At the rev-vdW-DF2 level, the reaction Si3H8* → SiH3SiHSiH3* + H* on Si-terminated MnP-type RhSi(011) (axes b < a < c) precovered with 4.4 CH2CHCH2 per nm² (A = 1.58 nm²) (remark: the saddle has no imaginary mode on a rigid slab; the barrier may be too low, as DFT didn't follow the whole path) shows a stretched Si-H bond length in the TS geometry (bond breaking) of 2.51 angstrom, a net Bader charge of the adsorbate at the transition state of -0.31 e and a ZPE(TS) − ZPE(reactant state) of -0.08 eV.
At the r2SCAN+rVV10//rev-vdW-DF2 level, the reaction 22 HfSi(s) + Hf(CH3)2Cp2(g) → 11 HfSi2(s) + 12 HfC(s) + 8 H2(g) (remark: this method missed its lab check, putting depositions too far uphill) shows a ΔE_elec of reaction of -5.79 eV, a thermodynamic driving force as ΔG of reaction at 200 °C, each gas at 1 bar of -11.48 eV, a thermodynamic driving force as ΔG of reaction at 300 °C, each gas at 1 bar of -12.23 eV and a thermodynamic driving force as ΔG of reaction at 400 °C, each gas at 1 bar of -13.04 eV.
According to PBEsol, polar Pca2₁ ZrO2 containing La on 6.25% of cation sites together with compensating O-site vacancies on 1.56% of O sites ((001) film, εxx = εyy = -3%, single SQS cell (Zr30La2O63), lowest unconstrained switching pathway found, 32 f.u. switched) (remark: not checked against measurements; the path passes a structure below both polar states) has a polarization reversal barrier of 23.2 meV per formula unit.
According to rev-vdW-DF2, an ordered monolayer of the phosphonic acid C6H7O3P (R-PO(OH)2 → RPO3H* + ½ H2, R = phenyl) on clean tantalum (110) surface (packing density 3.72 molecules/nm², 2 per supercell) (remark: a ring has leant over, and binds through its carbons) has a mean number of adsorbate–substrate bonds of 7 per molecule and a mean bond length between adsorbate C and surface Ta of 2.42 angstrom.
At the HSE06 on r2SCAN geometries level, cubic ZnS (F-43m) with Br on 3.12% of the S sites (8.0×10²⁰ cm⁻³) (periodic array of neutral dopants, at the undoped r2SCAN lattice, no spin-orbit coupling) (remark: not checked against measurements; the sampled k-points may miss some valleys) shows an EF − E_CBM of the pure host at equal electron concentration with a homogeneous compensating background charge of 1.058 eV.
According to rev-vdW-DF2//r2SCAN+rVV10, the reaction N-Ti(C5H5)(NMe2)2* + NH3 → N-Ti(C5H5)(NH2)(NMe2)* + HNMe2 (co-reactant's ligand exchange; following N-H* + TiCp(NMe2)3 → N-Ti(C5H5)(NMe2)2* + HNMe2; the grafted Ti is bonded to one N of the surface) on TiN(111) capped by a complete NH layer occupying the next N layer's sites (surface supercell of 0.93 nm²) (remark: not checked against measurements) has an adsorption energy before reaction, E(adsorbed) − E(separated) of -0.45 eV, a reaction energy with both reactants and products at infinite separation of 0.07 eV, an overall reaction energy at the best site found, separated reactants to separated products of -0.49 eV, an energy of the adsorbed products relative to the separated reactants, before desorption of -0.29 eV and an E_des (product) of 0.37 eV.
According to HSE06, Sc on Hf's site near the interface of monoclinic HfO2(001) on amorphous SiO2 (in monoclinic HfO2, 1.1 Å from interface 2, at a 7-O coordinated site) (remark: one site in one model; involves a charge at which the stack's own anions bond to each other; this method missed its lab check) has an E(+1/-1) − Ev, m-HfO2 of 1.28 eV, a (+1/-1) charge transition level below the CBM of monoclinic HfO2 of 4.41 eV, a +1/-1 CTL referenced to the VBM of amorphous SiO2 of 1.89 eV and a separation between the amorphous SiO2 conduction-band edge and the +1/-1 trap level, EC − Et of 5.59 eV.
At the level of a mean-field microkinetic model on r2SCAN+rVV10//rev-vdW-DF2 (worse than guessing on published processes), thermal Cu ALD on Cu(111) (Cu(acac)2 + H2O2) (doses: 10 Pa for 2 s then 100 Pa for 10 s, with 5 s purges, acac: acetylacetonate) (remark: this model missed its lab check; the precursor already loosens a ligand as it lands; the model has no sink for the precursor's carbon, so any that stays limits growth; saturation is unsure, as dense layers rebuild the surface; self-limited growth, with solid C favoured) shows a net number of Cu atoms deposited per unit area per cycle at 100 °C of 0.18 atoms/nm² and a net number of Cu atoms deposited per unit area per cycle at 200 °C of 1.9 atoms/nm².
At the r²SCAN level, an O vacancy near the interface of SiO2 on Si-strained Si0.5Ge0.5(001) (5.7 Å into the amorphous SiO2 from interface 1, total charge +1, reaction: Si-H-Si → Si-Si + H on a nearby anion) (remark: one path at one site in one model; the products have a lower arrangement; only H's modes are counted; not checked against measurements) shows a zero-point energy correction to the forward activation energy, with hydrogen of -0.057 eV, a zero-point energy contribution to the forward reaction barrier for deuterium of -0.040 eV, a zero-point vibrational energy correction to the reverse activation barrier, ordinary hydrogen (¹H) of -0.154 eV, a zero-point energy correction to the reverse barrier for deuterium of -0.109 eV, a zero-point energy correction to the reaction energy, with hydrogen of 0.097 eV and a zero-point vibrational energy (ZPVE) correction to the energy of reaction, deuterium case of 0.069 eV.
According to r²SCAN, heavily magnesium-doped InAlP2 (P-4m2) with 12.5% aluminum-site substitution (1.4×10²¹ cm⁻³) (non-SOC calculation, ordered alloy host at its undoped r2SCAN lattice constants, periodic neutral impurity array) (remark: the same calculation in HSE06 missed its lab check) has an optical mass for E ∥ c in the rigid-band model of the undoped crystal at matched hole density of 0.723 m0 and a hole optical effective mass perpendicular to c from the rigid bands of the pristine host at equal carrier density of 0.680 m0.
At the r²SCAN level, diffusion of the pair of substitutional Ta and a vacancy on Ti sites in bulk C54 TiSi2 (remark: not checked against measurements) shows an activation energy for migration of 5.08 eV.
According to optB88-vdW//rev-vdW-DF2, the dissociation step *Rh(CH2CHCH2)3 → *Rh(CH2CHCH2)2 + *CH2CHCH2 on the (100) facet of Rh (remark: the same calculation in rev-vdW-DF2 missed its lab check; the path may not begin at the reactant's pose; it probably has a faster way to split; the saddle is mainly another motion than the bond's breaking) has a transition-state energy referenced to the vapour-phase reactant of -4.05 eV.
At the LAK on r2SCAN geometries level, an O atom (neighbours In at 2.10 Å (which has 5 O), In at 2.14 Å (5 O), In at 2.18 Å (5 O); 2.86 Å from the defect) at an O vacancy (charge +2; the missing O was bonded to 4 In; nearest metals In at 2.2 Å, In at 2.4 Å, In at 2.7 Å, In at 2.7 Å and In at 3.3 Å) in amorphous In-Ga-O with In:Ga = 3:1 (remark: such values missed their lab check; a learned potential made the glass; includes a lasting rearrangement of the glass) shows a ¹⁷O C_Q of 4.81 MHz and an EFG asymmetry parameter η of 0.43.
According to optB88-vdW//rev-vdW-DF2, SiH3CH3 on the Si-terminated IrSi(011) surface (axes b < a < c) with a precoverage of 7.6 Si per nm² (A = 1.57 nm²) (remark: the same calculation in rev-vdW-DF2 missed its lab check on clean surfaces) has an adsorption energy E_ads (negative = bound) of -0.45 eV.
According to RPBE//rev-vdW-DF2, CH3CC* on CsCl-structured RuSi(110), Ru/Si-terminated, precovered with 14.4 Si nm⁻² (A = 0.97 nm²) (remark: the same calculation in rev-vdW-DF2 missed its lab check on clean surfaces) has an energy of formation from CH4(g) and H2(g) of 4.70 eV and a shift in adsorption energy vs. the clean surface (positive if weaker) of 0.16 eV.
At the harmonic transition-state theory on rev-vdW-DF2 level, the reaction Al(CH3)2Cl* → Al(CH3)2* + Cl* on Al/Ni-terminated NiAl(110) precovered with 22.4 Ni per nm² (0.94 nm² cell) (remark: this method missed its lab check on clean surfaces' barriers; the surface itself rearranges; the program warned about an electronic state; the layer rearranges into a higher form than its reference, and a lower one may exist) shows a log10 of the forward rate constant in s⁻¹ at 200 °C of 8.9, a log10 of the forward rate constant in s⁻¹ at 300 °C of 9.7 and a log10 of the forward rate constant in s⁻¹ at 400 °C of 10.2.